Calculated properties

Formula	Symmetry	Case	Method	Remark	Result
orthorhombic lead titanium oxide PbTiO3	Pnma	in the unit cell of CaTiO3	DFT (r2SCAN)	-	highest phonon frequency at q = 0 for the cell used in the calculation 912.9 1/cm
LaLuCo2Si2	Imma	-	DFT (r2SCAN)	-	highest phonon frequency at q = 0 for the cell used in the calculation 400.6 1/cm
triclinic CuAgZnSiSTe3	P1	-	DFT (r2SCAN)	-	highest phonon frequency at q = 0 for the cell used in the calculation 425.1 1/cm; mixing enthalpy with respect to Cm Cu2ZnSiSTe3 and Cm Ag2ZnSiSTe3 5.876 meV per atom
orthorhombic Cs2Rb6TeSe3	Fmm2	-	hybrid DFT (HSE06)	-	highest phonon frequency at q = 0 for the cell used in the calculation 100.2 1/cm; mixing enthalpy with respect to P-4m2 CsRb3Te2 and P-4m2 CsRb3Se2 4.864 meV per atom
Mg2SiGeO6	C2/m	-	DFT (r2SCAN)	-	highest phonon frequency at q = 0 for the cell used in the calculation 792.5 1/cm; mixing enthalpy with respect to Cmcm MgSiO3 and Cmcm MgGeO3 9.359 meV per atom
monoclinic NbOI2	C2/m	-	MACE-MPA-0+D3(BJ) (machine-learned potential)	-	highest phonon frequency at q = 0 for the cell used in the calculation 339.6 1/cm
orthorhombic Se	Cmcm	-	optB86b-vdW	-	highest phonon frequency at q = 0 for the cell used in the calculation 357.4 1/cm
Hf2Au2InGa	P-4m2	-	DFT (PBEsol)	-	highest phonon frequency at q = 0 for the cell used in the calculation 193.8 1/cm; mixing enthalpy with respect to F-43m HfAuIn and F-43m HfAuGa 11.08 meV per atom
hexagonal strontium calcium iodide SrCa2I6	P-6	-	DFT (r2SCAN)	-	highest phonon frequency at q = 0 for the cell used in the calculation 131.3 1/cm
cubic ordered AgBr0.75I0.25	Pm-3m	-	PBE0	-	highest phonon frequency at q = 0 for the cell used in the calculation 115.1 1/cm
anticotunnite Na2S	-	-	hybrid DFT (HSE06)	-	highest phonon frequency at q = 0 for the cell used in the calculation 259.2 1/cm
Ba3As3P3N8O6	P1	-	DFT (r2SCAN)	-	highest phonon frequency at q = 0 for the cell used in the calculation 1171 1/cm; mixing enthalpy with respect to P-3 Ba3P6N8O6 and P-3 Ba3As6N8O6 0.067 meV per atom
tetragonal WO3	P4/ncc	+2% isotropic strain within the (001) plane	DFT (r2SCAN)	doubtful: the cell's symmetry or starting geometry may have kept it from a lower structure	highest phonon frequency at q = 0 for the cell used in the calculation 1079 1/cm; mean in-plane stress σ∥ (positive = tensile) 2.172 GPa
orthorhombic SrSn4Se2S3	Imm2	-	PET-OMAD-S (machine-learned potential)	-	highest phonon frequency at q = 0 for the cell used in the calculation 221.9 1/cm
La2MoWN6	Pm	-	DFT (PBEsol)	-	highest phonon frequency at q = 0 for the cell used in the calculation 929.5 1/cm
tetragonal niobium arsenide NbAs	I4_1md	-	DFT (PBEsol)	-	highest phonon frequency at q = 0 for the cell used in the calculation 297.1 1/cm
Ba6ZrO8	Fm-3m	-	DFT (PBEsol)	-	highest phonon frequency at q = 0 for the cell used in the calculation 538.4 1/cm
CdHg4SeS2Te2	Cm	-	DFT (r2SCAN)	-	highest phonon frequency at q = 0 for the cell used in the calculation 267.7 1/cm; mixing enthalpy with respect to Cm CdHg4Se3Te2 and Cm CdHg4S3Te2 -0.802 meV per atom
triclinic Bi3SbSi2O10	P1	-	DFT (r2SCAN)	-	highest phonon frequency at q = 0 for the cell used in the calculation 1042 1/cm
triclinic ZnInGaTe3S	P1	-	DFT (PBEsol)	-	highest phonon frequency at q = 0 for the cell used in the calculation 297.9 1/cm; mixing enthalpy with respect to I-4 ZnInGaTe4 and I-4 ZnInGaS4 22.49 meV per atom
ScF3	Pm-3m	-	DFT (PBEsol)	-	highest phonon frequency at q = 0 for the cell used in the calculation 642.8 1/cm
monoclinic strontium lanthanum silver sulfide SrLaAgS3	C2/m	-	DFT (r2SCAN)	-	highest phonon frequency at q = 0 for the cell used in the calculation 295.1 1/cm
tetragonal SrCaMnSeO6	I-4	-	DFT (r2SCAN)	not the ground state	highest phonon frequency at q = 0 for the cell used in the calculation 595.4 1/cm; maximum site-projected spin moment 2.742 Bohr magnetons
SbGa3Se4S2	Cm	-	PET-MAD-S 1.6 (machine-learned potential)	-	highest phonon frequency at q = 0 for the cell used in the calculation 338.1 1/cm
rhombohedral tin zirconium iodide SnZrI6	R-3	-	hybrid DFT (HSE06)	-	highest phonon frequency at q = 0 for the cell used in the calculation 161.3 1/cm
orthorhombic B2NAs	Pmn2_1	-	MACE-MPA-0 (machine-learned potential)	doubtful: it relaxed to a cell whose proportions differ from the given one's by over 8%	highest phonon frequency at q = 0 for the cell used in the calculation 819.1 1/cm
Pt2AlGaGe2	P-4m2	-	DFT (r2SCAN)	-	highest phonon frequency at q = 0 for the cell used in the calculation 271.3 1/cm; mixing enthalpy with respect to F-43m PtGaGe and F-43m PtAlGe -1.314 meV per atom
monoclinic Fr3HBrCl	C2/m	-	DFT (r2SCAN)	-	highest phonon frequency at q = 0 for the cell used in the calculation 538.5 1/cm; mixing enthalpy with respect to P-3m1 Fr3HCl2 and P-3m1 Fr3HBr2 2.798 meV per atom
triclinic Mg2ZnCd3S2Se4	P1	-	hybrid DFT (HSE06)	-	highest phonon frequency at q = 0 for the cell used in the calculation 343.1 1/cm; mixing enthalpy with respect to Cmc21 MgCd2SSe2 and Cmc21 MgZn2SSe2 3.275 meV per atom
tetragonal Ti-Ru-Rh compound Ti3RuRh2	P4/mmm	-	SevenNet-l3i5 (machine-learned potential)	-	highest phonon frequency at q = 0 for the cell used in the calculation 257.7 1/cm
Be2Zn3CdSe2S2Te2	P1	-	DFT (r2SCAN)	-	highest phonon frequency at q = 0 for the cell used in the calculation 486.1 1/cm; mixing enthalpy with respect to P1 Be2Zn3CdSe4Te2 and P1 Be2Zn3CdS4Te2 12.81 meV per atom
Sc8Se7S5	C2	-	DFT (PBEsol)	-	highest phonon frequency at q = 0 for the cell used in the calculation 325.9 1/cm; mixing enthalpy with respect to Fddd Sc2S3 and Fddd Sc2Se3 6.411 meV per atom; hole effective mass mh* harmonically averaged over directions 0.337 m_0